{"compound": "amorphous SiO2 with 4.1 OH per nm²", "system": "reaction O-[C3H9Si]* + InCp → O-In* + [C3H9Si]C5H5 (InCp = (cyclopentadienyl)indium) at a full inhibitor layer of (dimethylamino)trimethylsilane (bound by SiMe3(NMe2) + H* → SiC3H9* + C2H7N; 2.8 per nm²), less one molecule per cell,, 1.45 nm² cell, gas at 10 Pa", "method": "transition-state theory on rev-vdW-DF2//r²SCAN+rVV10", "remark": "not checked against measurements; one patch of a glass that a learned potential made; the slab has a lower form; with estimated vibrations", "log k (base 10, k in s⁻¹) for the surface reaction from the adsorbed state at 250 °C": -11.5}
{"compound": "clean silicon (001) surface with a 2×1 reconstruction", "system": "reaction SiH3CH3(g) → SiH2CH3* + H* (dissociative adsorption) at neighbouring atoms of two dimers in one row (bare Si and bare Si), 2.36 nm² surface cell", "method": "r²SCAN+rVV10", "remark": "this method missed its lab check on barriers; a state with two lone dangling bonds may have a lower, spin-polarized form", "activation energy with respect to the adsorbed reactant [eV]": 0.51, "relative energy of the transition state (zero = separated reactants) [eV]": -0.10, "activation energy of the reverse reaction [eV]": 2.09, "overall kinetic barrier (largest cumulative energy climb between any state and a later one) [eV]": 0.51}
{"compound": "the gas-phase reaction SiEt(NMe2)3 → Si(NMe2)3 + Et", "method": "PBE0-D3(BJ)", "r(Si-C), leaving ligand, reactant geometry [Å]": 1.876, "total Wiberg-Mayer bond order to the leaving ligand": 0.82, "relaxed force constant of the breaking bond [N/m]": 277, "q_Bader(LG), reactant (LG = leaving group) [e]": -0.71, "ΔE_elec for dissociation into unrelaxed fragments [kJ mol⁻¹]": 411}
{"compound": "fluorite-type CoSi2", "space_group": "Fm-3m", "system": "S on Co's site", "method": "PBEsol", "remark": "not checked against measurements", "principal value of the isotropic elastic dipole tensor, P (positive = expansive) [eV]": 10.7}
{"compound": "conversion of adsorbed C₂H₅ and adsorbed oxygen into adsorbed CH₃CH and adsorbed OH on W(110)", "method": "harmonic transition-state theory on rev-vdW-DF2", "remark": "this method missed its lab check on barriers", "log10 of the site-normalized forward rate constant in s⁻¹ at unit coverages, 200 °C": -0.2, "log10 of the site-normalized forward rate constant in s⁻¹ at unit coverages, 300 °C": 2.1, "log10 of the site-normalized forward rate constant in s⁻¹ at unit coverages, 400 °C": 3.8, "log₁₀(k_−1/s⁻¹), reverse step, per site with θ = 1 for each reacting adsorbate, T = 300 °C": 8.9}
{"compound": "gas-phase reaction Rh(acac)(cod) → Rh(CH3)(cod) + CH3C(O)CHCO", "system": "acac: acetylacetonate, cod: 1,5-cyclooctadiene", "method": "r²SCAN-D4//PBE0-D3(BJ)", "remark": "not checked against measurements", "ΔH_298K of reaction [kJ mol⁻¹]": 303.5}
{"compound": "W atom dissolved interstitially in amorphous Ru₇₂B₂₈", "system": "initially placed in the largest voids and relaxed, averaged over sites", "method": "RPBE on r²SCAN geometries", "remark": "the same calculation in r2SCAN missed its lab check; a learned potential made the glass; single hops understate the barrier to diffusion", "lowest barrier for a single hop [eV]": 1.80}
{"compound": "the reaction Ru(CH2CHCHCH2)(PhEt)* + O* → Ru(CH2CHCHCH2)* + cyclo[C(CH2CH3)(O)CHCHCHCHCH]* on Ru(0001)", "system": "PhEt: ethylbenzene", "method": "harmonic transition-state theory on optB88-vdW//rev-vdW-DF2", "remark": "the same calculation in rev-vdW-DF2 missed its lab check on barriers; the path may rise further; only an estimate, as no saddle converged", "log10 of the site-normalized forward rate constant in s⁻¹ at unit coverages, 200 °C": -4.9, "log10 of the site-normalized forward rate constant in s⁻¹ at unit coverages, 300 °C": -1.7, "log10 of the site-normalized forward rate constant in s⁻¹ at unit coverages, 400 °C": 0.5, "log₁₀(k_−1/s⁻¹), reverse step, per site with θ = 1 for each reacting adsorbate, T = 300 °C": 2.5}
{"compound": "Si-Si bond-breaking attack of NH₂O⁻(aq) on the SiH₂(SiH₃)-SiH₃ cluster model of silicon", "system": "1 M etchant, 3 more waters treated explicitly, associative channel", "method": "PBE0-D3(BJ)/SMD//B3LYP-D4", "remark": "this method missed its lab check; the change with temperature is unreliable", "log10 k (Eyring, per bond, k in s⁻¹, 80 °C, 1 M etchant)": 0.7}
{"compound": "amorphous InGaZnO_x (In/Ga/Zn molar ratio 4/1/1)", "system": "O atom (bonded to 4 In at 2.12 to 2.40 Å), defect-free quenched configuration #4", "method": "r2SCAN", "remark": "such values missed their lab check; a learned potential made the glass", "C_Q(¹⁷O) [MHz]": 2.51, "electric-field-gradient (EFG) asymmetry η": 0.27}
{"compound": "amorphous InGaZnO_x (In/Ga/Zn molar ratio 4/2/3)", "system": "O atom (bonded to 3 In and 1 Ga; 3.54 Å from the defect) at interstitial H (charge +1; as a hydroxyl; nearest metals Zn at 2.5 Å, Zn at 2.5 Å, In at 2.5 Å, Ga at 2.8 Å and Ga at 2.8 Å)", "method": "r2SCAN", "remark": "not checked against measurements; a learned potential made the glass; without the cell's charged background, about 0.2 eV higher per unit of positive charge; with the core hole its sign may differ", "initial-state chemical shift of the O 1s binding energy from its mean in the defect-free film [eV]": 0.59, "initial-state O 1s core-level shift (CLS) from the same atom's binding energy in the pristine structure [eV]": 0.06}
{"compound": "dissociative electron attachment to gas-phase CF₂=CH forming CF₂C⁻ + H", "system": "parent molecule: 2,2-difluorovinyl radical", "method": "B2GP-PLYP-D3(BJ)//ωB97X-D3(BJ)", "remark": "not checked against measurements", "thermodynamic energy threshold E_thr at 0 K [eV]": 2.06}
{"compound": "reaction Sr(O₂CH)₂(g) + e⁻ → Sr(O₂CH)⁺(g) + O₂CH⁻(g) + e⁻", "method": "r²SCAN-D4//ωB97X-D3(BJ)", "remark": "not checked against measurements", "thermodynamic energy threshold E_thr at 0 K [eV]": 7.21}
{"compound": "Re-Al compound Re₂Al", "space_group": "I4/mmm", "system": "aluminum self-interstitial (Alᵢ), (Al-Re)_Re dumbbell interstitial, roughly ∥ ⟨01-1⟩", "method": "r²SCAN + dilute-defect thermodynamics with r²SCAN vibrations", "remark": "not checked against measurements", "base-10 logarithm of the equilibrium number of defects per lattice site at 400 °C in the stoichiometric compound": -53.6, "log10 of the equilibrium defect site fraction (per lattice site) at 400 °C, 0.2 at.% Al excess": -48.8, "log10 of the equilibrium defect site fraction (per lattice site) at 400 °C, 0.2 at.% Re excess": -58.4}
{"compound": "monoclinic (P21/c) Hf0.5Zr0.5O2 with Gd on 12.5% of the cation sites and compensating vacancies on 3.12% of the O sites", "system": "stress-free, one quasi-random Hf14Zr14Gd4O62 cell", "method": "r²SCAN+rVV10", "remark": "not checked against measurements", "mean high-frequency relative permittivity": 4.62}
{"compound": "fcc Ag", "system": "phosphorus on a lattice site (P_{Ag})", "method": "r2SCAN", "remark": "the same calculation in PBEsol missed its lab check", "defect relaxation volume [Å3]": -1.4, "rate of change of formation energy with (111) in-plane biaxial tensile strain [meV/%]": 10, "dE_f/dε (uniaxial stress ∥ [100], tensile ε > 0) [meV/%]": 1}